Calculated properties

## tetragonal Zr3CoZn [P4/mmm]
r2SCAN results
formation energy: -0.24 eV/atom

## tetragonal boron thiophosphate [P-42c]
a fit to the RPA's screening (on r²SCAN's bands) results
inverse range of the screening: 1.26 Å⁻¹

## monoclinic Cu2FeF6 [P21/c]
r²SCAN+U results
formation energy: -2.08 eV/atom

## triclinic Mn2VS4 [P-1]
HSE06+D3 results
largest atomic moment: 4.36 μB
magnetisation: 0.00 T
lead of parallel spins over the best other order: -73 meV per magnetic atom